| compound | system | theory | remark | result |
|---|---|---|---|---|
| thermal ALD cycle RuF₅ → purge → AlH(CH₃)₂ → purge for RuAl on the Al-terminated (100) surface of RuAl | doses: 10 Pa for 2 s then 100 Pa for 10 s, with 5 s purges | a mean-field microkinetic model on r2SCAN+rVV10//rev-vdW-DF2 (worse than guessing on published processes) | this model missed its lab check; saturation is unsure, as dense layers rebuild the surface; no growth of RuAl, with solid C favoured; that may be false, as this functional puts deposition too far uphill; not yet steady | net Al growth per cycle (100 °C) 0.00 atoms/nm²; net Ru growth per cycle (100 °C) 0.15 atoms/nm² |
| AlClF₂(ads) on CoAl(110) with Al/Co termination | - | rev-vdW-DF2 | - | shortest bond from adsorbate Al to surface Co 2.35 Å; shortest bond from adsorbate Al to surface Al 2.76 Å; shortest bond from adsorbate Cl to surface Co 2.38 Å; shortest bond from adsorbate F to surface Al 1.93 Å; Al-Cl bond length within the adsorbate 2.31 Å; longest Al-F bond length within the adsorbate 1.81 Å |
| O–Co pair (neutral atoms, isolated) | lowest state found, referenced to the free atoms | scalar-relativistic MP2 | not checked against measurements | interaction energy (0.9 Å apart) 35.39 eV; interaction energy (1 Å apart) 18.65 eV; interaction energy (1.1 Å apart) 8.307 eV; interaction energy (1.2 Å apart) 2.136 eV; interaction energy (1.3 Å apart) -0.616 eV; interaction energy (1.4 Å apart) -2.582 eV |
| gaseous RhOF2⁺ | singlet, cation of: difluorooxorhodium | PBE0-D3(BJ)//ωB97X-D3(BJ) | a ground state's spin is unsure | electronic energy of the triplet relative to the singlet -0.01 eV; electronic energy of the quintet relative to the singlet 0.41 eV |